DFT (r2SCAN) predicts that Ba2Ga2Ge (No. 12) has an average Bader volume of Ba of 30.8 Å³, an average Bader volume of Ga of 31.2 Å³ and an average Bader volume of Ge of 30.9 Å³.